First-principles data

α-cristobalite SiO2(101) with 4.9 single silanols per nm², N atom (in C4H13N2OSn; bonded to 2 C and Sn; one of 2 alike) of the adsorbed product of the step O-Sn(NMe2)3* + H2O → O-Sn(NMe2)2(OH)* + HNMe2 (earlier: Sn(NMe2)4 binds at O-H and loses NMe2 as HNMe2), coverage 0.61 per nm² by PBEsol ΔSCF on r2SCAN+rVV10 geometries (remark: not checked against measurements; the product may have lower forms) → N 1s core-level shift relative to N bonded to 2 C and Sn in gas-phase Sn(NMe2)4 0.77 eV